Calculated properties

formula & space group & system & method & remark & result \\
\hline
a-InGaZnO (In:Ga:Zn = 3:1:1) & - & O atom (bonded to 3 In and 1 Zn; 2.64 Å from the defect) at an O vacancy holding one H (charge +1; as H on metal; the missing O was bonded to 2 In and 2 Zn; nearest metals Zn at 1.7 Å, Zn at 1.8 Å, In at 2.5 Å, In at 2.7 Å and Zn at 3.6 Å) & r2SCAN & not checked against measurements; a learned potential made the glass; without the cell's charged background, about 0.2 eV higher per unit of positive charge; with the core hole its sign may differ & initial-state O 1s core-level binding energy shift relative to the O average in the defect-free film 0.51 eV; initial-state O 1s core-level shift (CLS) from the same atom's binding energy in the pristine structure 0.43 eV \\
cubic gallium antimonide (GaSb) & F-43m & Ga primary knock-on atom (PKA), bonded to 4 Sb, 144-atom cell at 0 K, kicked along [1 1 0.17], 28° from pointing at a bonded neighbour, on a line that passes 0.5 Å from the Ga atom 4.3 Å ahead, one trajectory after a recoil of 11.9 eV & PBEsol on r2SCAN geometries & not checked against measurements & trajectory's peak potential energy above that of the defect-free crystal 8.37 eV \\
InGaZnO4 in the amorphous phase & - & Ga atom (bonded to 4 O; 2.88 Å from the defect) at an O vacancy with one H 2.7 Å away (charge -1; as H on metal; the missing O was bonded to 1 In and 2 Zn; the metals nearest to the vacant site are Zn at 1.2 Å, Zn at 1.8 Å, In at 2.3 Å, Ga at 2.9 Å and Ga at 2.9 Å) & LAK on r2SCAN geometries & such values missed their lab check; a learned potential made the glass; metals trap two of the electrons, and in HSE06 such forms are almost never as stable as charge +1 & ⁷¹Ga quadrupolar coupling constant C_Q 18.3 MHz \\
amorphous oxide of In and Ga in the atomic ratio 1:2 & - & In atom (bonded to 4 O; to 5 O without the defect; 2.41 Å from the defect) at an O vacancy holding two H (charge +2; as one H on metal and a hydroxyl; the missing O was bonded to 2 In and 1 Ga; nearest metals Ga at 1.9 Å, In at 2.3 Å, In at 2.4 Å, In at 3.4 Å and Ga at 3.5 Å) & LAK on r2SCAN geometries & such values missed their lab check, which had only other elements; a learned potential made the glass; includes a lasting rearrangement of the glass & indium-115 quadrupolar coupling C_Q 429 MHz \\